Task: estimate the r2SCAN on r2SCAN+rVV10 geometries result for a free-standing (111) film of 5 cation layers cut from polar orthorhombic (Pca21) ZrO2 (polar axis c, with 2 × (O replaced by NH) on each face per 46 Å² cell) (remark: not checked against measurements; sensitive to the arrangement of H).
Answer: vacuum level at the polarization's positive face minus that at its negative face -1.41 eV

Task: estimate the r2SCAN+rVV10 result for an unsupported (011) nanosheet comprising 8 cationic layers of orthorhombic Pca21-HfO₂ (polar axis c, with 1 × (NH2⁻ added on the positive face and H⁺ added on the negative face) per 37 Å² cell) (remark: not checked against measurements; sensitive to the arrangement of H).
Answer: vacuum level at the polarization's positive face minus that at its negative face 0.96 eV

Q: What does PBEsol on r2SCAN+rVV10 geometries give for an unsupported (101) nanosheet comprising 16 cationic layers of orthorhombic Pca21-Hf₀.₅Zr₀.₅O₂ (polar axis c, Hf and Zr in alternate planes, bare) (remark: not checked against measurements; unsure, as the film's gap is nearly or fully closed in r2SCAN+rVV10; it may have no barrier to the lower form; only metastable)?
A: The vacuum level at the polarization's positive face minus that at its negative face is -4.26 eV.